Calculated properties

Task: estimate the DFT (PBEsol) result for In$_{4}$Ga$_{2}$As$_{3}$Sb$_{3}$ [C2].
Answer: heat of formation -0.14 eV/atom

Task: estimate the DFT (PBE) result for the ordered Ge$_{0.25}$Si$_{0.75}$(100) surface [C2/m] (slab thickness 12.7 Å, H-passivated) (remark: doubtful: it includes the strain energy of another functional's geometry).
Answer: γ (relative to bulk and molecular H$_{2}$) 0.211 J m⁻²

Task: estimate the DFT (PBEsol) result for a neutral Ru-on-Mn antisite defect in Mn-Ru compound MnRu$_{3}$ [P6$_{3}$/mmc] (in the manganese-rich limit, using a cell of 24 atoms).
Answer: energy of formation 0.19 eV

Measurements on PdTe2 (P-3m1) find a formation enthalpy of -75.75 kJ/mol (298.15 K, solution calorimetry).
Task: estimate the DFT (r2SCAN) result for PdTe$_{2}$ (palladium ditelluride) [Pa-3] (remark: doubtful: it includes the strain energy of another functional's geometry).
Answer: heat of formation -0.30 eV/atom

Q: What does hybrid DFT (HSE06) give for a (010) film of KO3Cl (about 11 Å thick, with S for the outermost O)?
A: The CBM depth below vacuum is 2.35 eV.

Task: estimate the DFT (r2SCAN) result for the B2 IrAl(110) surface [Pm-3m] (t$_{film}$ = 12.7 Å).
Answer: work function Φ 5.06 eV

Q: What does vdW-DF2 give for BiCrS$_{2}$Br$_{2}$ [Pmm2]?
A: The calculated E$_{gap}$ is 0.00 eV.

Task: estimate the SevenNet-l3i5 (machine-learned potential) result for SnGeSi2O8 [C2].
Answer: atomic volume 16.3 Å³ per atom